{"compound": "a-SiO2 with 4.1 surface OH sites per nm²", "system": "band of the O-H stretch of OH bonded to Hf (one mode per cell) at the reacting site after the step (O)2Hf(NEtMe)2* + H2O → (O)2Hf(NEtMe)(OH)* + HNEtMe (earlier: Hf(NEtMe)4 binds at O-H and loses NEtMe as HNEtMe, then the grafted group loses NEtMe as HNEtMe to another O-H), cell area 1.5 nm²", "method": "r²SCAN+rVV10", "remark": "one small patch, and a learned potential made the glass; the product may have lower forms", "mean bond distance of the stretching bonds [Å]": 0.955, "Cartesian harmonic force constant k coupling the two atoms along their bond [eV/Å²]": 52.7}
{"compound": "β-Si3N4(0001) with 6.0 NH2/nm² and 6.0 NH/nm²", "system": "band of the N-C stretch of CH3 bonded to N (mixed with the N-C stretch of CH2 bonded to C and N; C-C stretch of CH3 bonded to C; the highest in wavenumber of 3 such; one mode per cell) at the reacting site after the step N-H* + Hf(NEtMe)4 → N-Hf(NEtMe)3* + HNEtMe, cell area 1.5 nm²", "method": "PBEsol", "remark": "the product may have lower forms", "mean bond distance of the stretching bonds [Å]": 1.446}